Formula  Space group  Functional  Formation energy from the elements [eV per atom]
manganese rhodium sulfide (MnRh₂S₄)  Fd3̄m  r2SCAN+rVV10  -0.77